Calculated properties

Crystal, Symmetry, Case, Theory, Remark, Result
the reaction Al(N(CH3)2)(EtCp)* → Al(N(CH3)2)* + (EtCp)* on Al/Co-terminated CoAl(110), -, -, optB88-vdW//rev-vdW-DF2, the same calculation in rev-vdW-DF2 missed its lab check; the program warned about an electronic state, Ea from the adsorbed reactant 0.32 eV
clean (0001) facet of Ru, -, "reaction HfCp(NMe2)3 → C11H22HfN3* + H* (by C-H scission; HfCp(NMe2)3 = (cyclopentadienyl)tris(dimethylamido)hafnium) at a full inhibitor layer of trimethoxy(propyl)silane (bound by Si(nPr)(OMe)3 → SiC6H15O3* + ½ H2; 1.9 per nm²), supercell area of 1.57 nm²", r2SCAN+rVV10, "an unconfirmed saddle; the inhibitors move aside, over an unknown barrier", QTAIM charge of the reacting Ru atom at the transition state 0.04 e; QTAIM charge of the reacting C atom at the transition state 0.27 e; QTAIM charge of the reacting H atom at the transition state -0.06 e
zinc-blende AlAs, F-43m, "V on Al's site, neutral, 2 unpaired electrons, 1e20 defects/cm³", HSE06 (partly with r2SCAN force constants) + T-matrix and Boltzmann transport, the same calculation in r2SCAN missed its lab check; leaves out scattering by the defect's spin or reorientation, κL at 200 K 80.3 W/(m K); κL at 400 K 43.6 W/(m K); κL at 600 K 29.8 W/(m K)
InGaZnO₄ in the amorphous phase, -, "O atom (bonded to 1 Ga and 3 Zn; 3.99 Å from the defect) at an O vacancy holding two H (charge 0; as two H on metals; the missing O was bonded to 3 In and 1 Zn; nearest metals In at 1.8 Å, Zn at 2.0 Å, In at 2.2 Å, In at 2.6 Å and Ga at 3.5 Å)", DFT-r2SCAN, not checked against measurements; a learned potential made the glass; includes a lasting rearrangement of the glass; with the core hole its sign may differ, "initial-state O 1s core-level binding energy shift relative to the O average in the defect-free film 0.48 eV; initial-state contribution to the O 1s binding energy shift, referenced to the same atom with no defect present 0.02 eV"
elementary step Mo(OH)Cl₂* → Mo(OH)Cl* + Cl* on β-Mo₂N(001) (Mo/N termination), -, -, harmonic transition-state theory on rev-vdW-DF2, this method missed its lab check on barriers, log10 of the forward rate constant in s⁻¹ at 200 °C 12.2; log10 of the forward rate constant in s⁻¹ at 300 °C 12.3; log10 of the forward rate constant in s⁻¹ at 400 °C 12.3; log10 of the reverse reaction rate per site in s⁻¹ at unit coverages and 300 °C 10.2
otherwise hydrogen-saturated 2×1 silicon (001) surface, -, "band of the umbrella of GeH3 bonded to Ge (2 modes per cell) at the reacting site after the step Ge2H6(g) → GeH3* + GeH3* (at neighbouring atoms of two dimers in one row (bare Ge and bare Ge)), simulation cell of 2.4 nm²", rev-vdW-DF2, not checked against measurements; the product may have lower forms, IR intensity per cell with the field normal to the surface 180 km/mol
an O vacancy near the interface of Al2O3 on 4H-SiC(0001), -, "5.3 Å into the amorphous Al2O3 from interface 2, the C face, (000-1), of 4H-SiC against Al2O3, at a site bonded to 3 Al, Fermi level at the VBM of 4H-SiC, against O2 molecules", DFT-HSE06, one site in one model; not checked against measurements, E^f (q = +1) 4.75 eV
clean (110) facet of W, -, "reaction SiH(NMe2)3 → SiH(NMe2)2* + NMe2* (SiH(NMe2)3 = tris(dimethylamino)silane) at a full inhibitor layer of (dimethylamino)trimethylsilane (bound by SiMe3(NMe2) → SiC5H14N* + ½ H2; 2.0 per nm²), supercell area of 1.48 nm²", rev-vdW-DF2//r2SCAN+rVV10, "not checked against measurements; other bonds change too; the inhibitors move aside, over an unknown barrier", ΔEr for forming the adsorbed products from the non-interacting reactants 0.83 eV
"methylated a-SiO₂ slab modeling SiOCH, bearing 2.8 Si-CH₃ groups and 1.4 OH groups per nm²", -, "reaction O-[C6H15Si]* + Ru(EtCp)2 → O-Ru(EtCp)* + [C6H15Si]EtCp (Ru(EtCp)2 = bis(ethylcyclopentadienyl)ruthenium) at a full inhibitor layer of butyl(dimethylamino)dimethylsilane (bound by SiMe2(nBu)(NMe2) + H* → SiC6H15* + C2H7N; 0.7 per nm²), 10 Pa gas pressure, 1.45 nm² cell", transition-state theory on optB88-vdW//r2SCAN+rVV10, "not checked against measurements; a higher saddle may lie on the way; from a constrained structure, not a true saddle; one patch of a glass that a learned potential made; the slab may have a lower form; with estimated vibrations", "log10 of the first-order rate constant for reaction of the adsorbed species, in s⁻¹, at 250 °C -21.6"
beta-CSi, -, "carbon–silicon divacancy, 3C polytype, charge state -1, S = 1/2, approximately Cs symmetry", DFT-HSE06, -, sum of C atomic spin populations 0.96 electrons; sum of Si atomic spin populations 0.04 electrons
amorphous MgAl2O4, -, "reaction Mg-O + H2O → Mg-OH + H-O of one molecule with one Mg-O bond, at one 2.27 Å bond picked for a low transition state, with the attacked Mg bonded to 5 O, and the leaving O to 2 Al and 2 Mg at angles of 86°, 89° and 127° to the bond, in the product", r2SCAN+rVV10, a learned potential made the glass; other bonds change too, atoms-in-molecules (AIM) charge on the Mg undergoing attack 1.70 e; Bader charge of the leaving oxygen -1.53 e; Bader charge on the O atom of the molecule -1.46 e; Bader charge on the transferred H atom 0.62 e
stack of Al2O3 on As-terminated In0.5Ga0.5As(001), -, "interface 1, the upper As-terminated (001) face of In0.5Ga0.5As against Al2O3", DFT-r2SCAN, one small model of the interface; the alloy is an ordered stand-in; the same calculation in HSE06 missed its lab check, "ΔEV = EV(In₀.₅Ga₀.₅As) − EV(a-Al₂O₃) 3.41 eV; conduction-band discontinuity ΔEc, amorphous Al₂O₃ minus In₀.₅Ga₀.₅As 0.77 eV"
gas-phase ion-pair formation e⁻ + SiMe2(OH) → SiMe2⁺ + OH⁻ + e⁻, -, -, PBE0-D3(BJ)//ωB97X-D3(BJ), not checked against measurements, thermodynamic threshold (T = 0 K) 10.35 eV
"substitutional hydrogen on an oxygen site, H_O, in amorphous indium gallium zinc oxide (In:Ga:Zn = 4:2:3)", -, "mean over sites, EF = Ec, versus ½O₂ and ½H₂", DD-PBE0, a learned potential made the glass; not checked against measurements, defect formation energy E^f[X^q] for q = +1 3.40 eV
bare Mo(110), -, "reaction SiMe2(nOct)(NMe2) → SiMe2(nOct)* + NMe2* (SiMe2(nOct)(NMe2) = (dimethylamino)dimethyl(octyl)silane), 1.54 nm² cell, gas at 10 Pa", transition-state theory on r2SCAN+rVV10, "this method missed its lab check on sticking probabilities; crowded by its periodic images; the product can fall back, so it assumes a further step that takes 1 s; with estimated vibrations", "log10 of the net rate per site in s⁻¹ at 150 °C, for this reaction in the absence of competing ones 4.2; log10 of the net rate per site in s⁻¹ at 250 °C, for this reaction in the absence of competing ones 4.1; log10 of the net rate per site in s⁻¹ at 350 °C, for this reaction in the absence of competing ones 3.5; log10 of the net rate per site in s⁻¹ at 450 °C, for this reaction in the absence of competing ones 1.3"
"unsupported 6-cation-layer slab model of the (11-20) surface of α-Al₂O₃ (corundum, R-3c)", -, "Miller indices referred to a 4.8 × 4.8 × 13.0 Å cell, 2 HF adsorbed per 36 Å² surface cell on each side", LDA on r2SCAN+rVV10 geometries, not checked against measurements, "surface energy γ (mean of both faces, relative to the crystal and free HF at 0 K) -0.13 J m-2; energy relative to bulk corundum (α phase, R-3c) and isolated HF at 0 K -23.4 meV per cation; total-energy change on adsorption per HF added to the pristine slab (negative if stabilizing) -2.807 eV"
the gas-phase silylation TiCl4 + SiH2Cl2 → Ti(SiHCl2)Cl3 + HCl, -, -, transition-state theory with Eckart tunneling on PBE0-D3(BJ)//ωB97X-D3(BJ), not checked against measurements, log₁₀ of the rate coefficient in cm³ molecule⁻¹ s⁻¹ at 100 °C in the high-pressure limit -38.3; log₁₀ of the rate coefficient in cm³ molecule⁻¹ s⁻¹ at 200 °C in the high-pressure limit -33.2; log₁₀ of the rate coefficient in cm³ molecule⁻¹ s⁻¹ at 300 °C in the high-pressure limit -29.8; log₁₀ of the rate coefficient in cm³ molecule⁻¹ s⁻¹ at 400 °C in the high-pressure limit -27.4
cyclic surface species cyclo[CH(SiI₂)CHCHCHCH] on the mixed cobalt/silicon-terminated CoSi(100) face, -, -, RPBE//rev-vdW-DF2, the same calculation in rev-vdW-DF2 missed its lab check; a bond is so stretched that an adsorbate may be little more than its pieces, formation energy w.r.t. HI(g) + SiH₄(g) + CH₄(g) + H₂(g) 4.09 eV
the reactant complex of the gas-phase abstraction WOCl4 + CH3 → WOCl3 + CH3Cl, -, doublet, ωB97M-V//ωB97X-D3(BJ), not checked against measurements; strong spin-orbit coupling is left out, ΔH(298 K) relative to separated reactants -21.4 kJ/mol
MoSi2, I4/mmm, "randomly placed Si atoms on Mo sites, 3.2 per 100 lattice sites, or 10% of the Mo sites, atoms at rest, averaged over directions", LDA + Kubo-Greenwood on PBEsol geometries, "not checked against measurements; the true value may be far higher, owing to localization; the host has few or slow carriers, so it may be off severalfold", residual resistivity ρ0 306 μΩ·cm; ratio of residual resistivity ρ0 to defect content 96 μΩ cm per % of sites
one H2O molecule on free-standing pristine monolayer 1H-MoS2, -, -, HSE06-D3(BJ) on r2SCAN+rVV10 geometries, r2SCAN+rVV10 missed its lab check on the few such cases measured, adsorption energy at the physisorption minimum (negative for binding) -0.170 eV
180° ferroelectric domain wall lying in the (21-30) plane of wurtzite GaN, -, "IDB* structure, kink-kink separation 2.5 cells, kink-mediated wall motion using the existing kinks, ε_biax = -3% (⊥ polar axis)", DFT-PBEsol, not checked against measurements, "domain wall formation energy (DWE) 433 mJ/m²; energy barrier for domain-wall motion by one step, per unit area 259.9 mJ/m²; polarization jump across the domain wall 293.4 μC/cm²"
diamond-cubic Ge, Fd-3m, "interstitial vanadium (V, which isn't a vacancy), net spin 3 μB at charge +2 and 4 μB at charge +1", DD-r2SCAN, such values missed their lab check, "Eem for electron capture at q = +2 (vertical, if radiative) 0.40 eV; Franck-Condon photoionization energy for electron release from charge +1 0.43 eV; vertical emission energy for radiative hole capture at charge state +1 0.27 eV; vertical optical ionization energy, hole to the valence band, initial charge state +2 0.30 eV"
wurtzite AlN, P63mc, "Zn on Al's site next to a vacancy of Al, in the lowest form on its migration path", DFT-HSE06, the pair may not be bound; a rival form or path lies close; not checked against measurements, "trace of the relaxation volume tensor for q = -4, EF at the VBM 13.1 Å^3; relaxation volume at charge -4, Fermi level at the bottom of the conduction band -14.9 Å^3"
monoclinic P21/c Hf₀.₂₅Zr₀.₇₅O₂ doped with 3.12% Ce on the cation sites, -, "σ = 0, single SQS configuration, Zr₂₄Hf₇CeO₆₄", r2SCAN+rVV10, -, average Born effective charge of Ce 5.50 e; average Born effective charge of Zr 5.30 e; average Born effective charge of Hf 5.23 e; average Born effective charge of O -2.64 e
amorphous TiO₂ with 4.1 OH/nm², -, "reaction O-H* + MoO2(acac)2 → O-MoO2(acac)* + Hacac (MoO2(acac)2 = bis(acetylacetonato)dioxomolybdenum), 10 Pa gas pressure, 1.46 nm² cell", transition-state theory on optB88-vdW//r2SCAN+rVV10, "r2SCAN+rVV10 missed its lab check on sticking probabilities; a lower path may exist; a lower, reacted state exists; one patch of a glass that a learned potential made; the saddle may be that of another motion; with estimated vibrations", "log10 of the net rate per site in s⁻¹ at 150 °C, for this reaction in the absence of competing ones 3.0; log10 of the net rate per site in s⁻¹ at 250 °C, for this reaction in the absence of competing ones 4.0; log10 of the net rate per site in s⁻¹ at 350 °C, for this reaction in the absence of competing ones 3.8; log10 of the net rate per site in s⁻¹ at 450 °C, for this reaction in the absence of competing ones 3.0"
gas-phase reaction Hf(CH3O)(MeCp)2(CH3) → Hf(MeCp)2(CH3) + CH3O, -, -, PBE0-D3(BJ), not checked against measurements, enthalpy of reaction at 298 K 422.4 kJ/mol; ΔS at 298 K and 1 bar 184 J/(mol K)
gaseous SiMe3(NHtBu), -, -, PBE0-D3(BJ), -, r(Si-C) between the central atom and the ligand 1.879 angstrom; r(Si-N) between the central atom and the ligand 1.730 angstrom; intrinsic atomic orbital (IAO) charge of the central Si atom 1.28 e; QTAIM atomic charge q(Si) at the central atom 2.94 e
"aqueous conversion of [Sb(C6H6O7)(OH)] (distorted seesaw, singlet, ligand bound by 1 alcohol O and 2 carboxyl O, protonated at carboxyl O ×2) to [Sb(C6H5O7)(H2O)] (seesaw, singlet, ligand bound by 1 alcohol O and 2 carboxyl O, protonated at carboxyl O)", -, "balanced by liquid water; ligand, in any protonation state: citrate", ωB97M-V/SMD//B3LYP-D4 with no outer waters, not checked against measurements, standard Gibbs energy difference (products − reactants) at 25 °C 8.4 kJ/mol
peroxo defect of charge +2 arising from hole self-trapping in noncrystalline In-Ga oxide (In:Ga molar ratio 2:1), -, "located within a few Å of an O atom contributing to the VBM, whose bonds to In were originally 2.06, 2.10 and 2.28 Å long", DFT-r2SCAN, "a learned potential made the glass; not checked against measurements, and a related check on crystals missed; a single hole may be bound too weakly; one site in one model", U_eff -0.18 eV
m-HfO₂, -, "W substituting for Hf, charge 0, spin 1, about C1 symmetry, nucleus: Hf with 7 O at 2.05 to 2.24 Å, 3.42 Å from the atom with the most spin", PBEsol on HSE06 geometries, hardly checked against measurements for such a metal; the isotropic part lacks core polarization, isotropic component of the ¹⁷⁷Hf hyperfine tensor 6.76 MHz; axial hyperfine constant b of hafnium-177 with A∥ = a + 2b 0.19 MHz
EI fragmentation SiF₂(NCO) + e⁻ → [NCO]⁺ + SiF₂ + 2e⁻ (gas phase), -, -, r2SCAN-D4//ωB97X-D3(BJ), not checked against measurements, thermodynamic threshold (T = 0 K) 14.97 eV